DFT results

r2SCAN run on R3m-phase InGaZnO4 doped on the Zn site at Nb/(Nb + Zn) = 11.1 at.% (1.4×10²¹ Nb atoms/cm³), periodically doped crystal, Ga and Zn segregated by layer, neutral dopants, cell held at the pristine r2SCAN size and shape, no spin-orbit interaction (remark: not checked against measurements) finished: total moment μ_tot per dopant = 1.82 μ_B, atom-resolved magnetic moment M(Nb) = 1.36 μ_B, moment carried by the atoms neighbouring niobium = 0.05 μ_B
rev-vdW-DF2 run on CH3CHC* on N/Ti-terminated TiN(100) (remark: this method missed its lab check) finished: reaction energy of formation from gaseous CH4 and gaseous H2 = 3.74 eV
ωB97X-D3(BJ) run on gaseous WOBr2, name: dibromooxotungsten (remark: a ground state's spin is unsure) finished: charge on the W atom from Hirshfeld population analysis (HPA) = 0.55 e, charge on the O atom from Hirshfeld population analysis (HPA) = -0.28 e, net charge on each Br atom from Hirshfeld population analysis = -0.13 e, Hirshfeld atomic spin population of tungsten = 1.84, Hirshfeld atomic spin population of oxygen = -0.04, Hirshfeld spin population per Br atom = 0.10
r2SCAN molecular dynamics run on amorphous SiO2 with 1.4 free OH groups per nm², recoil ejection of H from the surface, outward normal impulse on an outermost hydrogen atom bound to 1 surface oxygen atom, 1.45 nm² simulation cell at 0 K (remark: not checked against measurements; a learned potential made the glass; from the kinematics of one elastic head-on hit from behind, so not a sputtering threshold) finished: lowest helium-ion bombardment energy capable of producing the threshold recoil = 11.0 eV, lowest neon-ion bombardment energy capable of producing the threshold recoil = 38.9 eV, lowest argon-ion bombardment energy capable of producing the threshold recoil = 73.4 eV, lowest krypton-ion bombardment energy capable of producing the threshold recoil = 150 eV, lowest xenon-ion bombardment energy capable of producing the threshold recoil = 233 eV, minimum incident electron energy to transfer the threshold recoil energy = 3.23 keV
r2SCAN+rVV10//rev-vdW-DF2 run on reaction tmeda* + O* → CH3N(CH3)CH2CHN(CH3)CH3* + OH* on Ni(111), tmeda: tetramethylethylenediamine (remark: the same calculation in rev-vdW-DF2 missed its lab check) finished: transition-state energy relative to the separately adsorbed reactants = 1.22 eV
HISS run on near-interface V_N in a SiO2/Si3N4 stack, 5.0 Å from interface 2 in a-Si3N4, coordinated by 3 Si (remark: one site in one model; the same calculation in HSE06 missed its lab check) finished: Hubbard U of the defect level, U_eff, with q = 0 as the middle charge state = -1.07 eV
rev-vdW-DF2 on r2SCAN+rVV10 geometries run on one Nb atom on free-standing monolayer 1H-WS2 with one S vacancy in the upper face (remark: the same calculation in r2SCAN+rVV10 missed its lab check) finished: E_sheet + E_free atom − E_sheet+atom at the most stable site = 5.61 eV, energy of the transition state for crossing the sheet, with the free atom as zero = -1.26 eV, energy at the most stable site relative to an adatom on the pristine sheet = -3.19 eV, transition-state energy for passing through the sheet, relative to an adatom on the pristine sheet = 1.15 eV
r2SCAN+rVV10 run on otherwise clean Si(001)-2×1, with its top three layers of Ge, reaction Cl* + H* → HCl(g) (recombinative desorption) at the two atoms of one dimer (Ge-Cl and Ge-H), periodic surface cell, 2.36 nm² (remark: this method missed its lab check on barriers) finished: reaction barrier = 1.90 eV, reverse barrier from the adsorbed products = 0.03 eV
scalar-relativistic r2SCAN run on an isolated pair of neutral As and Nb atoms, lowest electronic state found, classical scattering by the repulsive part of the potential, Nb striking As at rest, by laboratory energy (remark: not checked against measurements) finished: nuclear contribution to the stopping cross section at 224 eV = 498 eV Å², nuclear contribution to the stopping cross section at 672 eV = 925 eV Å², nuclear contribution to the stopping cross section at 2240 eV = 1640 eV Å², nuclear contribution to the stopping cross section at 6720 eV = 2650 eV Å²
harmonic transition-state theory on rev-vdW-DF2 run on cyclo[C(C(CH2)(CH3))CHCHC(CH3)CHCH]* → cyclo[C(C(CH)(CH3))CHCHC(CH3)CHCH]* + H* on Ru(0001) (remark: this method missed its lab check on barriers) finished: 200 °C forward rate constant, log10(k/s⁻¹) = 9.6, 300 °C forward rate constant, log10(k/s⁻¹) = 10.2, 400 °C forward rate constant, log10(k/s⁻¹) = 10.7, log10(k_rev/s⁻¹) at 300 °C, per site at unit coverages = 7.3, log10 of the reaction probability per gas-surface collision at 300 °C = 0.0
r2SCAN ΔSCF on r2SCAN+rVV10 geometries run on clean Rh(111), surface Rh atom (bonded to 9 Rh, and to C and Mg of the adsorbate; 0.2 Å above the adsorbate-free surface's top heavy atom) beside intact adsorbed MgCp2, surface concentration Γ = 1.01 nm⁻² (remark: its lab check passed, but had no case like this; partly dissociated, with a bond stretched by over 18%; at best metastable, as a reacted form is lower) finished: rhodium 3d5/2 electron binding energy below the Fermi level after calibration against a single experimental peak = 306.93 eV, ΔBE(Rh 3d5/2) vs. the substrate peak = -0.29 eV, initial-state term of ΔEB(Rh 3d5/2) relative to the substrate line = -0.43 eV, screening component of the substrate-referenced rhodium 3d5/2 binding-energy shift = 0.14 eV
r2SCAN run on amorphous In-Ga-Zn-O (In:Ga:Zn = 1:1:2), O atom (bonded to 2 In and 2 Zn; 3.36 Å from the defect) at an O vacancy (charge +2; the missing O was bonded to 1 Ga and 2 Zn; nearest metals Zn at 2.4 Å, Zn at 2.5 Å, Ga at 3.0 Å, Zn at 3.6 Å and Zn at 3.6 Å) (remark: not checked against measurements; a learned potential made the glass; without the cell's charged background, about 0.2 eV higher per unit of positive charge; with the core hole its sign may differ) finished: initial-state ΔBE(O 1s) vs. the O mean in the defect-free film = -0.42 eV, change in the atom's initial-state O 1s binding energy on introducing the defect = 0.14 eV
a collision-limit estimate on CCSD(T)//PBE0-D3(BJ) run on gas-phase reaction Ti(NEt2)(OMe)3 → Ti(OMe)3 + NEt2 (remark: not checked against measurements) finished: log10 k∞ (s⁻¹), upper bound, 200 °C = -12.1, log10 k∞ (s⁻¹), upper bound, 300 °C = -6.3, log10 k∞ (s⁻¹), upper bound, 400 °C = -2.2
rev-vdW-DF2 run on NMe3 adsorbed on bare CoSi2(111), ending in a Si-Co-Si trilayer, coverage 0.91 per nm², intact finished: shortest interfacial N-Si bond, adsorbate N to substrate Si = 2.08 Å
RPBE//r2SCAN+rVV10 run on YF3(010) slab, reaction Y* + F* + Hhfac(g) → Y(hfac)* + HF(g) at a top Y atom (originally bonded to 8 F), 1.66 nm^2 surface supercell (remark: not checked against measurements) finished: energy of reaction for ligand uptake = 0.86 eV
detailed balance with unit sticking on optB88-vdW//rev-vdW-DF2 run on CH3Br adsorbate on (021)-oriented C49 TiSi2 terminated by its Si plane (lattice constants a < c < b) (remark: the same calculation in rev-vdW-DF2 missed its lab check on binding energies) finished: log10 of the desorption rate constant in s⁻¹ at 200 °C = 11.4, log10 of the desorption rate constant in s⁻¹ at 300 °C = 12.0, log10 of the desorption rate constant in s⁻¹ at 400 °C = 12.4
r2SCAN + a Boltzmann size-effect model run on Heusler ScCu2In in Fm-3m, (001) top surface, current in that plane and perpendicular to [110], single crystal with fully diffuse surfaces (remark: not checked against measurements; its bulk resistivity comes from a calculation that missed its lab check) finished: ρ_film (5 nm, 295 K) = 24.0 micro-ohm cm, ρ_film (10 nm, 295 K) = 19.2 micro-ohm cm, ρ_film (20 nm, 295 K) = 16.6 micro-ohm cm
r2SCAN on HSE06 geometries run on diamond (C), Cu at a substitutional site, charge -2, spin 1/2, about Cs symmetry, nucleus: C with 4 C at 1.53 to 1.55 Å, 3.87 Å from the atom with the most spin, mean of 2 alike (remark: in a test radical the isotropic part was over 25% off the all-electron value) finished: carbon-13 contact hyperfine coupling = 17.8 MHz, dipolar part of the ¹³C hyperfine interaction, (A∥ − A_iso)/2 = 1.73 MHz
r2SCAN with half a core hole run on amorphous In-Ga-Zn-O (In:Ga:Zn = 10:1:1), O atom (neighbours Ga at 1.85 Å (which has 4 O), In at 2.10 Å (6 O), In at 2.18 Å (6 O)), quenched, defect-free, sample ID 2, 1 eV broadening applied, energy calibrant: measured ZnO peak (remark: such values missed their lab check; a learned potential made the glass) finished: O K-edge absorption onset at a cross section of 0.25 Mb = 531.82 eV, O K-edge XAS centroid (528–548 eV) = 538.66 eV, X-ray absorption peak energy Ep (O K edge, 1st of 3 peaks) = 533.6 eV, O K-edge NEXAFS peak energy (2nd peak out of 3) = 537.0 eV, position of the 3rd of 3 oxygen K-edge X-ray absorption peaks = 540.7 eV
a collision-limit estimate on PBE0-D3(BJ) run on gas-phase reaction SbMe2(iPr) → SbMe2 + iPr (remark: not checked against measurements) finished: log10 k∞ (s⁻¹), upper bound, 200 °C = -3.7, log10 k∞ (s⁻¹), upper bound, 300 °C = 0.4, log10 k∞ (s⁻¹), upper bound, 400 °C = 3.2
rev-vdW-DF2 on r2SCAN+rVV10 geometries run on porous organosilicate glass (SiCOH) with a CH3:Si ratio of 2:3 (Si27C18O45H54 model), reaction Si-CH3 + H2O → Si-OH + CH4 of one molecule with one Si-CH3 bond, scission of a representative 1.84 Å bond, with 3 O and 1 C around the attacked silicon and 3 H and 1 Si around the leaving carbon, whose other bonds lie 110°, 111° and 111° from it (remark: the same calculation in r2SCAN+rVV10 missed its lab check on reaction energies; the glass is a bond-switching model) finished: energy change on reaction (starting from the free gas and the empty glass, by-product lost to the gas phase, negative if energetically favoured) = -1.02 eV
HSE06 run on one F atom replacing one O atom in amorphous In-Ga-Zn oxide (In:Ga:Zn atomic ratio 5:1:6), O site, pre-defect bonds 1.90/1.93 Å to Zn and 2.09 Å to In, EF = EC, vs. ½F2 and ½O2 (remark: a learned potential made the glass; not checked against measurements; one site in one model; includes a lasting rearrangement of the glass) finished: formation energy in charge state +1 = -1.50 eV
PBE0-D3(BJ)//ωB97X-D3(BJ) run on reactant adduct in the vapor-phase ligand-exchange step NbI5 + BH3 → NbHI4 + BH2I, singlet spin state (remark: not checked against measurements) finished: enthalpy relative to the separated reactants at 298 K = -41.3 kJ mol⁻¹
ωB97M-V//ωB97X-D3(BJ) run on gas-phase abstraction Pt(CH3)2(cod) + H → Pt(cyclo[CH2CH2CHCHCH2CHCHCH])(CH3)2 + H2, cod: 1,5-cyclooctadiene (remark: this method missed its lab check on activation energies) finished: enthalpy barrier at 298 K with respect to the free reactants on the doublet potential energy surface = 18.2 kJ mol⁻¹